formula  symmetry  case  theory  remark  local moment on the Mn atom (charge +4, in its PAW sphere) [μB]  local moment on the Mn atom (charge +3, in its PAW sphere) [μB]  local moment on the Mn atom (charge +2, in its PAW sphere) [μB]  local moment on the Mn atom (charge -2, in its PAW sphere) [μB]
HfO2  Pca21  interstitial Mn  r²SCAN  a lower state may be missing  2.69  1.86  0.98  1.29